crystal  space group  case  theory  remark  result
amorphous InGaZnO4  -  In atom (neighbours O at 2.02, 2.07, 2.14, 2.18 and 2.28 Å; nearest metal Zn at 3.03 Å; 2.74 Å from the defect) at an O vacancy holding one H (charge 0; as H on metal; the missing O was bonded to 2 In and 1 Ga; nearest metals Ga at 2.1 Å, Ga at 2.3 Å, In at 2.5 Å, In at 2.7 Å and In at 3.4 Å)  r2SCAN meta-GGA  not checked against measurements; a learned potential made the glass; it may ionize in a larger cell; this method's Ga and In couplings were 30 to 70% too small in two measured radicals; the isotropic part lacks core polarization; this form is never the stable one in HSE06  A_iso(¹¹⁵In) 232 MHz; ¹¹⁵In A-tensor principal value (smallest by absolute value) 228 MHz; ¹¹⁵In hyperfine coupling tensor principal component (intermediate in magnitude) 229 MHz; largest-magnitude principal value of the ¹¹⁵In hyperfine tensor 238 MHz
hydroxylated anatase TiO2(001), with 4.7 terminal OH per nm²  -  reaction O-H* + Ti(NMe2)4 → O-Ti(NMe2)3* + HNMe2 (first ligand exchange), 1.28 nm² cell  HSE06-D3(BJ)//r2SCAN+rVV10  r2SCAN+rVV10 missed its lab check on barriers; no saddle was found  maximum uphill energy along the full pathway through desorption, from any state to any later one 0.54 eV
slab model of the antipolar orthorhombic Pbca ZrO2 (100) surface (free-standing, 6 cation layers)  -  indexing cell 10.1 Å × 5.3 Å × 5.1 Å, H2O uptake of 1 per 27 Å² per side  r2SCAN+rVV10  not checked against measurements  mean surface M–(μ_2-O) bond distance 1.98 Å; mean net Bader charge of surface O coordinated to 2 metal atoms -1.22 e; mean surface M–(μ_4-O) bond distance 2.21 Å; mean net Bader charge of surface O coordinated to 4 metal atoms -1.37 e; mean metal–ligand bond length of surface OH species attached to 1 metal centre 2.06 Å; average Bader charge per surface OH with 1 cation neighbor -0.67 e
clean (110) surface of tungsten  -  reaction Si2Cl6 → Si(SiCl3)Cl2* + Cl* at a full inhibitor layer of aniline (bound by aniline → C6H6N* + ½ H2; 2.0 per nm²), less one molecule per cell,, lateral cell area 1.48 nm², under 10 Pa of gas  transition-state theory on rev-vdW-DF2//r2SCAN+rVV10  not checked against measurements; an upper limit; with estimated vibrations  lg of the reactive collision probability at the surface at 400 °C 0.0
gas-phase dissociative ionization e⁻ + SnHMe2 → SnMe2⁺ + H + 2 e⁻  -  -  PBE0-D3(BJ)//ωB97X-D3(BJ)  not checked against measurements  thermodynamic threshold energy at 0 K 9.50 eV
Rh(111) with an adatom  -  reaction Rh(acac)* → Rh(acac)(g) at the added Rh atom (originally bonded to 3 Rh), 1.55 nm² cell  RPBE//r2SCAN+rVV10  not checked against measurements; another spin state is close in energy; its electronic state is in doubt; r2SCAN+rVV10's magnetism here may be an artefact  energy to desorb the etch product 2.05 eV
clean (111) surface of platinum  -  reaction [C2H3O2]* + HfCl4 → Cl* + [C2H3O2]HfCl3* at a full inhibitor layer of acetic acid (bound by AcOH → C2H3O2* + ½ H2; 7.2 per nm²), 1.67 nm² surface unit cell  r2SCAN+rVV10  an inhibitor lifts off the surface, over an unknown barrier; an unconfirmed saddle; includes a rearrangement of the surface  r‡(Hf–O) for the reacting atoms 2.09 Å; r‡(Hf–Cl) for the reacting atoms 3.53 Å; r‡(Cl–Pt) for the reacting atoms 2.95 Å
beta-silicon nitride  -  substitutional gallium on the silicon site, direction-averaged, defect charge -1, carrier-phonon scattering not included  PBEsol (partly with r2SCAN force constants) + T-matrix and Boltzmann transport  the same calculation in r2SCAN missed its lab check on dopants that give free carriers; the defect's scattering is probably a little low; this method makes the pure crystal's conductivity far too high  300 K lattice thermal conductivity at a defect density of 1E17 cm-3 163 W m⁻¹ K⁻¹; phonon thermal conductivity at room temperature and a defect density of 1 × 10¹⁸ cm⁻³ 160 W m⁻¹ K⁻¹; lattice thermal conductivity (LTC) with 1 × 10^19 defects/cm^3 at room temperature 138 W m⁻¹ K⁻¹; 300 K lattice thermal conductivity at a defect density of 1E20 cm-3 78.2 W m⁻¹ K⁻¹; lattice thermal conductivity (LTC) with 1 × 10^21 defects/cm^3 at room temperature 31.6 W m⁻¹ K⁻¹
monolayer H-terminated Si(110) (one H per top Si atom) after adsorbing 4.8 HCl molecules per nm²  -  surface unit cell of 1.25 nm²  r2SCAN+rVV10  a rebuilt layer, which a real surface needn't reach; this method missed its lab check on level shifts  vacuum potential energy step change from the unmodified surface, relative to the deep-slab potential 0.81 eV
P21/c-phase ZrO2 with 6.25% of the cation sites taken by Al and 3.12% of the anion sites taken by F  -  zero pressure, one Zr30Al2O62F2 SQS  r2SCAN+rVV10  -  mean net Bader charge of Al 2.60 e; mean net Bader charge of Zr 2.68 e; mean net Bader charge of O -1.35 e; mean net Bader charge of F -0.86 e
a-In–Ga–Zn–O with cation ratio In:Ga:Zn = 1:3:2  -  Zn atom (bonded to 4 O; 2.68 Å from the defect) at interstitial H (charge +1; as a hydroxyl; nearest metals Ga at 2.5 Å, In at 2.6 Å, Zn at 2.7 Å, Ga at 2.9 Å and Ga at 3.3 Å)  LAK on r2SCAN geometries  such values missed their lab check; a learned potential made the glass; the sign means little, as η is near 1  ⁶⁷Zn NQCC (C_Q) 25.1 MHz
HfCl4 adsorbate on the clean (111) surface of copper  -  1.14 intact molecules per nm²  vdW-DF2  the same calculation in r2SCAN+rVV10 missed its lab check  adsorption energy (negative if bound) -0.16 eV
gaseous InCl(OH)2⁺  -  doublet, cation of: chlorodihydroxoindium  ωB97X-D3(BJ)  -  Hirshfeld charge q(In) 0.95 e; Hirshfeld charge q(Cl) -0.06 e; minimum Hirshfeld charge of any OH ligand -0.15 e; highest Hirshfeld charge on an OH ligand 0.26 e; In Hirshfeld spin population 0.02; Cl Hirshfeld spin population 0.00
free-standing monolayer 1H-MoS2 with one S vacancy in the upper face  -  80-atom supercell of the sheet  HSE06+rVV10 on r2SCAN+rVV10 geometries  -  highest filled level relative to the vacuum (upper face) -6.37 eV; lowest empty level relative to the vacuum (upper face) -4.65 eV
amorphous In-Ga-Zn oxide (In:Ga:Zn = 2:1:3)  -  O atom (bonded to 3 In and 1 Zn; 2.68 Å from the defect) at an O vacancy holding one H (charge -1; as H on metal; the missing O was bonded to 2 In and 1 Zn; nearest metals Zn at 1.8 Å, In at 2.1 Å, In at 2.3 Å, In at 3.3 Å and In at 3.4 Å)  r2SCAN meta-GGA  not checked against measurements; a learned potential made the glass; metals trap two of the electrons, and in HSE06 such forms are almost never as stable as charge +1; includes a lasting rearrangement of the glass; without the cell's charged background, about 0.2 eV higher per unit of positive charge; with the core hole its sign may differ  ΔEB(O 1s, initial state) with respect to the pristine-film O average 0.23 eV; ΔEB(O 1s, initial state) with respect to the same site in the defect-free cell 0.22 eV
Hf(OiPr)4 adsorbed on amorphous SiO2 with 2.1 OSiMe3 and 2.1 OH per nm²  -  coverage 0.69 per nm², reacted: split into HfSiC12H30O4 (with C3H9OSi from the surface, on O) and C3H7O (on Si), 1 Hf-O bond opened  r2SCAN+rVV10  not checked against measurements; one small patch, and a learned potential made the glass; counts from the monomer, though the vapour can be largely dimers; the surface is metastable, as it has a lower form; other products may be lower  energy change on reactive adsorption of the gas-phase molecule (negative if exothermic) -1.15 eV
Ga-Sb bond oxidation in an aqueous medium with H2O2 as the oxidizing agent (GaSb represented by a Ga(OH)2(H2O)-SbH2 cluster)  -  extra explicit H2O: 3, etchant: 1 mol/L, reaction type: multistep oxidation  ωB97M-V/SMD//B3LYP-D4  this method missed its lab check; includes the metal's uptake of water; the metal may hold too few waters  electronic energy ΔE of the prereaction complex referenced to the free reactants -66.9 kJ mol⁻¹; Eel(TS1) − Eel(separated reactants) for Ga–O bond formation with H transfer -2.6 kJ mol⁻¹; electronic energy, with respect to the isolated reactants, of the intermediate with the bond unbroken and a new group other than H2O bound to the metal centre -63.1 kJ mol⁻¹; E_elec(PC) rel. to isolated reactants -407.6 kJ mol⁻¹
SiO2 on the basal planes of 4H-SiC  -  Si atom (bonded to 1 H at 1.50 Å and 4 O at 1.69 to 1.74 Å; bonded to the added H; 5.1 Å into the amorphous SiO2 from the interface at the C face (000-1) of 4H-SiC) at interstitial H (charge -1; 4.7 Å into the amorphous SiO2 from the interface at the C face (000-1) of 4H-SiC) in a stack  HSE06 ΔSCF  atoms' shifts narrowly missed their lab check; one small model of the interface; the frozen core made Si's shifts 12% too large in test molecules; includes this model's interface dipole  Si 2p CLS vs. the mean BE inside defect-free 4H-SiC 0.36 eV
Mg-doped wurtzite ZnO with Mg on 4.17% of cation sites  -  zero stress, one Zn46Mg2O48 SQS supercell, coherent switching path through the planar layered-hexagonal structure  r2SCAN meta-GGA  the same calculation in r2SCAN+rVV10 missed its lab check; real films switch at far lower fields  intrinsic switching field from the maximum slope of the energy path, forward 18.5 MV/cm; Ec (intrinsic, max. path slope, backward) 18.4 MV/cm
monoclinic hafnia  P21/c  oxygen vacancy defect complexed with substitutional zirconium on the hafnium site, O site, CN = 3 (Hf), d_avg = 2.08 Å, M = 0 μB (q = +2), 1 μB (q = +1)  HISS  such barriers missed their lab check, and real ones can be far lower  Marcus barrier for electron capture in charge state +2 0.23 eV
amorphous SnO2 with one added Al atom  -  midgap Fermi level  PBEsol on r2SCAN geometries  not checked against measurements; a learned potential made the glass  charge state with the lowest formation energy 3 e
AlEt3 adsorbed on bare α-Al2O3(0001)  -  0.73 intact molecules per nm²  r2SCAN+rVV10  at best metastable, as a reacted form is lower in r2SCAN+rVV10  shortest adsorbate Al–surface Al bond length 2.81 Å; shortest C(adsorbate)-Al(surface) bond length 2.04 Å; shortest Al(adsorbate)-O(surface) bond length 1.87 Å; largest change in d(Al–C) from the free to the adsorbed molecule 0.327 Å; largest change in d(C–H) from the free to the adsorbed molecule 0.026 Å; largest Δr(C–C) upon adsorption 0.010 Å
Si4O5N2 in non-crystalline form  -  one CO2 molecule, site of lowest insertion energy in one supercell, nearest atom of the unperturbed glass 2.72 Å from its center, tightest contact C–O 2.74 Å  PBE0-D3(BJ) on r2SCAN+rVV10 geometries  not checked against measurements; a learned potential made the glass; for the intact gas, which may also react with the glass  E_sol (vs. free gas, < 0 if bound) -0.43 eV
gaseous Ca(O2CH)  -  name: (formato)calcium  ωB97M-V//ωB97X-D3(BJ)  not checked against measurements  ionization energy without geometry relaxation 5.47 eV; adiabatic IE 5.37 eV; EA_v 0.75 eV; EA_adiab 0.83 eV; VDE (anion) 0.87 eV